Calculated properties

Zn2Ir3Si (Cmmm) / DFT (r2SCAN) / permittivity at 633 nm (ε1) 2.5 / permittivity at 633 nm (ε2) 15
Ti5Ir4Ga (P4/mmm) / DFT (r2SCAN) / permittivity at 633 nm (ε1) 4.1 / permittivity at 633 nm (ε2) 14